crystal	space group	case	functional	remark	result
single Na atom adsorbed on a suspended 2H-WSe<sub>2</sub> monolayer	-	-	r²SCAN+rVV10	depends on the cell's size; a carrier spreads over the cell; not checked against measurements	binding energy of the free neutral atom to the sheet (positive if bound) 0.90 eV
the reaction MoOI2* → MoOI* + I* on Si-terminated Mo3Si(110)	-	-	RPBE//rev-vdW-DF2	-	intrinsic activation energy of the surface step, from the adsorbed reactant 0.20 eV
dimerized 2×1 (100) surface of Si<sub>0.5</sub>Ge<sub>0.5</sub> with one hydrogen atom chemisorbed on each dimer atom	-	band of the bend of SiH bonded to three Ge (2 modes per cell) at the reacting site before the step Si-H* + SiMe3(NMe2) → Si-SiMe3* + HNMe2, 1.2 nm² per periodic cell	PBEsol	not checked against measurements; one random arrangement of the alloy; rough, from few k-points	in-plane infrared intensity I<sub>x</sub> + I<sub>y</sub> per cell 690 km/mol
Mo<sub>2</sub>GaC MAX phase	P6<sub>3</sub>/mmc	crystal structure from r2SCAN	PBEsol + Boltzmann transport with a constant relaxation time	the same calculation in r2SCAN missed its lab check on Hall coefficients for a constant mean free path; the mean Hall coefficient's sign depends on the scattering that is assumed; so anisotropic that a polycrystal's value can lie far from the mean	ordinary low-field Hall coefficient R<sub>H</sub> for B ∥ a at 295 K (negative for electrons) -0.574 ×10⁻¹⁰ m³/C; ordinary weak-field Hall coefficient at 295 K with the field along the c axis (negative for electron-like carriers) 0.729 ×10⁻¹⁰ m³/C; ordinary R<sub>H</sub> at 295 K (low-field limit, directional average, negative if electron-like) -0.140 ×10⁻¹⁰ m³/C
aqueous conversion of [SbF(OH)2(H2O)] (seesaw, singlet) to [SbF(OH)2(H2O)2] (square pyramidal, singlet)	-	any H2O consumed or released counted as liquid water	PBE0-D3(BJ)/SMD//B3LYP-D4 with no outer waters	not checked against measurements	ΔG⦵ at 25 °C 11.0 kJ mol⁻¹
dissociation of gaseous ZrO(OH) into ZrO and OH	-	-	B2GP-PLYP-D3(BJ)//ωB97X-D3(BJ)	not checked against measurements; a ground state's spin is unsure	BDE(0 K) 5.17 eV
aqueous conversion of [Co(HO2)(O2)(H2O)4] (octahedral, quintet, ligand bound by 2 O, protonated at O) to [Co(HO2)(O2)(H2O)3] (octahedral, singlet, ligand bound by 3 O, protonated at O)	-	balanced by liquid water; ligand, in any protonation state: peroxide	PBE0-D3(BJ)/SMD//B3LYP-D4 with no outer waters	not checked against measurements; a ligand is largely a radical, so the oxidation state is only formal	ΔG⦵ at 25 °C 78.0 kJ mol⁻¹
inverse spinel Zn<sub>2</sub>SnO<sub>4</sub>	P4<sub>1</sub>22	H<sub>O</sub> center, occupying Wyckoff position 8d, a site with 3 Zn and 1 Sn contacts averaging 2.04 Å	DD-RSH-CAM	a further charge may be stable; this method missed its lab check	highest thermodynamically stable charge state 1 e; lowest stable charge state q 0.00 e
amorphous InGaZnO<sub>4</sub>	-	O atom (bonded to 2 In and 2 Ga; to 1 In and 2 Ga without the defect; 3.25 Å from the defect) at an O vacancy holding two H (charge +2; as one H on metal and a hydroxyl; the missing O was bonded to 2 Ga and 1 Zn; nearest metals Ga at 1.8 Å, Ga at 1.9 Å, Zn at 2.5 Å, Zn at 3.9 Å and Ga at 3.9 Å)	r²SCAN	such values missed their lab check; a learned potential made the glass	nuclear quadrupole coupling constant C_Q of ¹⁷O -2.99 MHz; η (EFG) 0.62
a-InGaZnO (In:Ga:Zn = 2:1:1)	-	O atom (neighbours Ga at 1.88 Å (which has 2 O), Zn at 2.04 Å (4 O), Zn at 2.19 Å (5 O), In at 2.29 Å (6 O); 3.13 Å from the defect) at an O vacancy holding one H (charge 0; as H on metal; the missing O was bonded to 1 In, 1 Ga and 1 Zn; nearest metals Zn at 2.0 Å, Ga at 2.2 Å, In at 2.2 Å, Ga at 3.0 Å and Zn at 3.5 Å)	r²SCAN	not checked against measurements; a learned potential made the glass; the structure isn't a minimum in HSE06; it may ionize in a larger cell; this form is never the stable one in HSE06	Fermi contact coupling A<sub>iso</sub> of ¹⁷O -76.0 MHz; smallest-magnitude principal value of the ¹⁷O hyperfine tensor -57.0 MHz; principal ¹⁷O hyperfine coupling constant of intermediate magnitude -58.0 MHz; largest-magnitude principal component of the oxygen-17 hyperfine interaction -112 MHz
a-HfO<sub>2</sub> with an OH site density of 6.7 sites/nm²	-	HfI4 adsorbed on a full inhibitor layer of ethanol (bound by EtOH + OH* → C2H5O* + H2O; 5.9 per nm²), at a gas pressure of 10 Pa, in a 1.19 nm² simulation cell	transition-state theory on optB88-vdW//r²SCAN+rVV10	not checked against measurements; one patch of a glass that a learned potential made; with estimated vibrations	log10 θ<sub>eq</sub> of the intact molecule at 250 °C, neglecting reactions -6.1
α-cristobalite SiO<sub>2</sub>(101) surface with 4.9 single silanol groups per nm²	-	band of the rock of CH3 bonded to N (the lower in wavenumber of 2 such; 4 modes per cell) at the reacting site after the step O-H* + Hf(NEtMe)4 → O-Hf(NEtMe)3* + HNEtMe, 1.6 nm² per periodic cell	r²SCAN+rVV10	not checked against measurements; the product may have lower forms	IR intensity per cell from the dynamic dipole normal to the surface 18 km/mol
tetragonal PbTiO<sub>3</sub>	-	Zr<sub>Ti</sub> center	HSE06	-	only stable charge state q 0.00 e
Dy-doped monoclinic Hf<sub>0.5</sub>Zr<sub>0.5</sub>O<sub>2</sub> (P21/c) with Dy on 6.25% of cation sites and charge-compensating vacancies on 1.56% of O sites	-	relaxed lattice parameters and positions (zero stress), one Hf<sub>15</sub>Zr<sub>15</sub>Dy<sub>2</sub>O<sub>63</sub> SQS, no configurational averaging	r²SCAN+rVV10	-	effective number of nearest neighbors of O 3.4; d<sub>mean</sub>(O), bond length 2.137 Å
inward diffusion of N at the Mo(110) surface	-	1.8 N atoms/nm², from its most stable site up to 2.15 Å deep to that 2.15 to 4.3 Å deep	r²SCAN+rVV10 + harmonic transition-state theory on rescaled rev-vdW-DF2 geometries and vibrations	-	log₁₀(k/s⁻¹) at 200 °C -5.4; log₁₀(k/s⁻¹) at 300 °C -2.2; log₁₀(k/s⁻¹) at 400 °C 0.0
aqueous cleavage of the Hf-O bond of Hf(OH)3-OAl(OH)2(H2O) (a cluster model of doped or mixed HfO2) by HF	-	3 additional explicit H₂O, etchant at 1 mol L⁻¹, path starting with binding of the new group at the metal center	PBE0-D3(BJ)/SMD//B3LYP-D4	this method missed its lab check; includes the metal's uptake of water; the metal may hold too few waters; forms with a further bridge, which can be much lower, were left out	G<sub>rel</sub> of the reactant complex (RC) at 25 °C, with the infinitely separated reactants set to zero -71.4 kJ mol⁻¹; Gibbs free energy of the first transition state (Hf-F bond formation) relative to the separated reactants at 25 °C -27.0 kJ mol⁻¹; G<sub>rel</sub> of the intermediate after coordination of a new non-water ligand to the metal and before bond cleavage (25 °C, reference: separated reactants) -104.6 kJ mol⁻¹; G(TS2) − G(separated reactants) for the Hf–O bond-breaking step at 25 °C -52.0 kJ mol⁻¹; ΔG<sub>PC</sub> relative to isolated reactants (T = 25 °C) -101.7 kJ mol⁻¹
gaseous WF4Cl2⁺	-	doublet, cation of: dichlorotetrafluorotungsten	ωB97X-D3(BJ)	-	smallest F–W–F bond angle 89 degrees; largest ∠F–W–F 178 degrees
A15 Ta<sub>3</sub>Sn	-	crystal structure from r2SCAN	r²SCAN+SOC + Boltzmann transport with a constant mean free path	not checked against measurements	Δρ<sub>⊥</sub>/ρ<sub>0</sub> (orbital, averaged over three axes, Bλ = 100 T·nm) 1.4 %; Δρ<sub>⊥</sub>/ρ<sub>0</sub> (orbital, averaged over three axes, Bλ = 1000 T·nm) 47 %; orbital magnetoresistance with field parallel to current (average of three axes, B times mean free path = 100 T nm) 0.65 %; orbital magnetoresistance with field parallel to current (average of three axes, B times mean free path = 1000 T nm) 13 %
an O vacancy near the interface of amorphous HfO2 on amorphous InGaZn4O7	-	6.7 Å into the amorphous InGaZn4O7 from interface 1	r²SCAN	one site in one model; a metastable level in HSE06; the glass itself may hold the carrier; the same calculation in HSE06 missed its lab check	trap energy E<sub>T</sub> − E<sub>V</sub> for the +1/0 transition, with respect to the a-InGaZn<sub>4</sub>O<sub>7</sub> valence band 0.81 eV
amorphous Al<sub>2</sub>O<sub>3</sub> with 7.2 F atoms/nm²	-	surface F atom (bonded to 2 Al; 1.3 Å below the surface's top heavy atom; one of 2 alike)	HSE06 ΔSCF on r²SCAN+rVV10 geometries	its lab check passed, but had no case like this; one small patch, and a learned potential made the glass; the surface is metastable, as it has a lower form	binding energy E<sub>b</sub> of the fluorine 1s level with respect to the vacuum level on a scale anchored to one measured peak 693.26 eV
diamond cubic Si	Fd-3m	Al on Si's site next to Au on Si's site, charge -2, atom: Au with 3 Si at 2.36 Å and 1 Al at 2.47 Å, part of the defect	HSE06 ΔSCF on r²SCAN geometries	such values missed their lab check, which had only other elements; the reference defect: the ground state's spin is unsure; one k-point can split like atoms by about 0.3 eV; the frozen core may make Au's shifts too large	Au 4f core-level shift with respect to Au_Si in the -1 charge state -0.42 eV
SiF<sub>3</sub>CH<sub>3</sub> adsorption on Ni-terminated δ-Ni<sub>2</sub>Si(100), axes ordered b < a < c	-	-	detailed balance with unit sticking on r²SCAN+rVV10//rev-vdW-DF2	the same calculation in rev-vdW-DF2 missed its lab check on binding energies	log10 of the desorption rate constant in s⁻¹ at 200 °C 9.8; log10 of the desorption rate constant in s⁻¹ at 300 °C 10.8; log10 of the desorption rate constant in s⁻¹ at 400 °C 11.4
scandium-doped wurtzite GaN (25% of cation sites)	-	ε = -3% (biaxial), (0001) film, Ga<sub>36</sub>Sc<sub>12</sub>N<sub>48</sub> SQS supercell, collective wurtzite-to-wurtzite inversion via the layered-hexagonal geometry	r²SCAN	not checked against measurements	ferroelectric switching energy barrier 545.4 meV per formula unit; energy difference between the reversed and initial states at fixed dopant positions 1.4 meV per formula unit
gas-phase reaction HCl + Si(NH2)4 → NH3 + SiCl(NH2)3	-	second reactant: a molecular model of an amino group; surface modeled: silicon nitride	r²SCAN-D4//ωB97X-D3(BJ)	not checked against measurements	enthalpy of the singlet transition state for step 1 of 2 relative to the separated reactants at 298 K -56.0 kJ mol⁻¹